Computed values

In2Ga2N3As in Pmm2, +2.4% biaxial strain in the (010) plane / r2SCAN (remark: without LO-TO splitting) / ω_max(Γ) 542 cm^-1
Zn6Te5S in Cm, +1% biaxial strain in the (001) plane / r²SCAN+D3(BJ) (remark: without LO-TO splitting) / ω_max(Γ) 273 cm^-1
Ti3MoSi2 in Fmm2, +1% uniaxial strain along [010] / MACE-MPA-0 (machine-learned potential) (remark: without LO-TO splitting) / ω_max(Γ) 343 cm^-1
ordered Ga0.25Al0.75N in P3m1, at 10 GPa / PBEsol (remark: without LO-TO splitting) / ω_max(Γ) 847 cm^-1
orthorhombic WO3 in Pbcn / r2SCAN (remark: without LO-TO splitting) / ω_max(Γ) 1077 cm^-1
TiAs in P-6m2, -3% biaxial strain in the (0001) plane / PBEsol (remark: without LO-TO splitting) / ω_max(Γ) 304 cm^-1
Ni5Al in Cmmm / MACE-MPA-0 (machine-learned potential) (remark: without LO-TO splitting) / ω_max(Γ) 299 cm^-1
In4Al3P6Sb in Cm, +4.5% shear strain between [001] and [010] / PBEsol (remark: without LO-TO splitting) / ω_max(Γ) 426 cm^-1
BeZnGe2Bi4 in I-4 / PBEsol (remark: without LO-TO splitting) / ω_max(Γ) 431 cm^-1
GaAl2N3 in Imm2, +2% biaxial strain in the (001) plane / PBEsol (remark: without LO-TO splitting) / ω_max(Γ) 699 cm^-1
Nb in Fddd / optB88-vdW (remark: without LO-TO splitting) / ω_max(Γ) 221 cm^-1
La3CuSnSe7 in P63, +2.4% biaxial strain in the (0001) plane, other dimensions held / r2SCAN (remark: without LO-TO splitting) / ω_max(Γ) 256 cm^-1